First-principles data

crystal & space group & method & result \\
\hline
La3Ni2Si2N3 & I4/mmm & r2SCAN & elastic tensor component C11 216 GPa; elastic tensor component C12 96.9 GPa; elastic tensor component C13 99.3 GPa; elastic tensor component C33 292 GPa; elastic tensor component C44 75.1 GPa; elastic tensor component C66 71.6 GPa \\
Hf₂FeNiBi₂ & I4̄2d, no. 122 & r2SCAN & elastic tensor component C11 249 GPa; elastic tensor component C12 70.4 GPa; elastic tensor component C13 71.2 GPa; elastic tensor component C33 252 GPa; elastic tensor component C44 58.8 GPa; elastic tensor component C66 56.5 GPa \\
double perovskite NiMnSc₂O₆ & - & r2SCAN+U & elastic tensor component C11 338 GPa; elastic tensor component C12 157 GPa; elastic tensor component C13 123 GPa; elastic tensor component C22 423 GPa; elastic tensor component C23 151 GPa; elastic tensor component C33 248 GPa \\
La₄AsPTe₂ & P2/m, no. 10 & r2SCAN+rVV10 & elastic tensor component C44 55.1 GPa; elastic tensor component C55 54.7 GPa; elastic tensor component C66 40.0 GPa; elastic tensor component C15 -22.7 GPa; elastic tensor component C25 22.9 GPa; elastic tensor component C35 0.0 GPa \\